Computed values

r2SCAN run on Nb (space group Fm-3m) finished: mean density of states in a window of roughly ±0.2 eV centred on E_F = 1.368 states/eV per atom, mean Fermi velocity ⟨v_F⟩ = 5.202 10⁵ m/s
rev-vdW-DF2 run on ScGe2SbTe5 (space group #156), +0.5% strain applied along the [11-20] axis finished: a = 4.215 Å, unit-cell parameter c = 17.04 Å, D_calc = 5.998 g/cm^3, mean NN distance = 2.928 Å, shortest Sc–neighbor distance in the first coordination shell = 2.886 Å, distance from scandium to the furthest atom in its first coordination sphere = 3.020 Å
r2SCAN run on ordered PbS0.8Se0.2 (space group #12), -1.5% equibiaxial strain in (001) finished: distance from sulfur to the furthest atom in its first coordination sphere = 3.043 Å, out-of-plane strain ε_⊥ for the (001) orientation = 1.133 %
GFN1-xTB (tight binding) run on InGaPAs (space group #160), -1.5% equibiaxial strain in (0001) (remark: without LO-TO splitting) finished: ω_max(Γ) = 321 cm-1
PBEsol run on α-GeTe (space group R3m), -1% biaxial strain in the (0001) plane finished: out-of-plane strain ε_⊥ for the (0001) orientation = 0.931 %
PBE run on MnSe (space group #225) (remark: not the ground state) finished: elastic stiffness constant C12 = 27.81 GPa, elastic stiffness constant C44 = 30.74 GPa, largest single-site spin moment (m_max) = 4.226 Bohr magnetons, ν (Hill average) = 0.240, longitudinal sound speed in the polycrystalline material = 4.155 km s⁻¹, v_t (polycrystal) = 2.431 km s⁻¹
r2SCAN run on HfNb2VC4 (space group #160) finished: mean density of states in a window of roughly ±0.2 eV centred on E_F = 0.395 states/eV per atom
PET-MAD-S 1.6 (machine-learned potential) run on ordered Mg0.5Zn0.5I2 (space group #141) finished: min. optical phonon freq. at Γ (imag. as negative) = -108.9 cm-1